Calculated properties

crystal, space group, case, theory, remark, substitution energy [eV]
rock-salt AlAs, -, "point defect Hg_Al, 1/16 substitution", optB88-vdW, doubtful: it includes the strain energy of another functional's geometry, 1.4
graphite (C), "P63/mmc, no. 194", "point defect Ge_C (site 1 of 2), 1/36 substitution", rev-vdW-DF2, -, 5.5
Ba2SrTi3O9, Amm2, "Cs substituting for Ba (site 1 of 2), 1 in 4", vdW-DF2, doubtful: it includes the strain energy of another functional's geometry, 5.0
Hf4WC5, "R-3m, no. 166", "point defect Ti_Hf (site 1 of 2), 1/12 substitution", DFT-PBEsol, -, 0.3
2H-SiC, -, "point defect P_C, 1/24 substitution", DFT-PBEsol, -, 2.9
TiSiC2, "P3m1, no. 156", "point defect Bi_Ti (site 3 of 3), 1/9 substitution", MACE-MPA-0 (machine-learned potential), -, 3.5
NaLiTaNbO6, "R3, no. 146", "point defect Ca_Na, 1/4 substitution", SevenNet-0+D3(BJ) (machine-learned potential), -, -2.4
Sn2S3Se, Ima2, "Te substituting for Se, 1 in 4", DFT-PBEsol, doubtful: it includes the strain energy of another functional's geometry, 0.6
PtPdTe2S2, "Pm, no. 6", "point defect Br_S (next to 2 Pd and 1 Pt), 1/8 substitution", r2SCAN+D3(BJ), doubtful: the cell's symmetry or starting geometry may have kept it from a lower structure, 0.2
fcc Pd, -, "point defect Cu_Pd, 1/27 substitution", DFT-PBEsol, -, -0.3
Au, "Im-3m, no. 229", "point defect Ta_Au, 1/32 substitution", PET-MAD-S 1.6 (machine-learned potential), -, 0.2
KHg2, "Imma, no. 74", "point defect La_K, 1/8 substitution", PET-OMAD-S (machine-learned potential), -, -0.3
HfTi2N3, P-3m1, "V substituting for Ti, 1 in 8", DFT-PBEsol, -, 1.6
Cu2InAlO4, "P-1, no. 2", "point defect Ge_Al, 1/4 substitution", MACE-MPA-0+D3(BJ) (machine-learned potential), -, 3.6
Si2GeN4, "P21/m, no. 11", "point defect S_N (site 4 of 4), 1/16 substitution", PBE+D3(BJ), doubtful: it includes the strain energy of another functional's geometry, 4.4
C15 HfV2, "Fd-3m, no. 227", "point defect Mn_Hf, 1/8 substitution", PET-OMat-S (machine-learned potential), -, 0.5
Ga2Al2SbAs3, C2, "Zn substituting for Al (next to 4 As), 1 in 12", DFT-PBEsol, -, 0.7
MoSeTe, "P-6m2, no. 187", "point defect Br_Se, 1/8 substitution", revPBE, doubtful: it includes the strain energy of another functional's geometry, 1.2
tungstenite (WS2), "P63/mmc, no. 194", "point defect Cl_S, +3% biaxial strain in the (0001) plane, 1/16 doping", optB88-vdW, doubtful: it includes the strain energy of another functional's geometry, 1.5
HfZrGe2S2, "P4mm, no. 99", "point defect P_S (next to 4 Hf and 1 Zr), 1/8 substitution", PET-OMat-S (machine-learned potential), -, 0.8
Ge5HfN8, Pm, "O substituting for N (site 1 of 8), 1 in 16", SevenNet-l3i5 (machine-learned potential), -, -1.8
Ga3Nb3N8, Pm, "Ge substituting for Ga (site 2 of 3), 1 in 6", PW91, doubtful: it includes the strain energy of another functional's geometry, 1.2
SiSn, "P3m1, no. 156", "point defect Al_Si (next to 4 Si), 1/12 substitution", DFT-PBEsol, -, -0.3
beta-TaNO, -, "point defect P_O, 1/8 substitution", DFT-PBE, -, 7.5